{"formula": "gaseous Se(vinyl)Cl", "case": "name: chloro(vinyl)selenium", "xc": "binary-encounter-Bethe (BEB) theory on G0W0 levels//ωB97X-D3(BJ)", "remark": "not checked against measurements", "total ionization cross section at an incident electron energy of 10 eV [Å²]": 0.300, "total ionization cross section at an incident electron energy of 12 eV [Å²]": 0.880, "total ionization cross section at an incident electron energy of 15 eV [Å²]": 2.57, "total ionization cross section at an incident electron energy of 20 eV [Å²]": 5.58, "total ionization cross section at an incident electron energy of 30 eV [Å²]": 9.63, "total ionization cross section at an incident electron energy of 50 eV [Å²]": 12.6}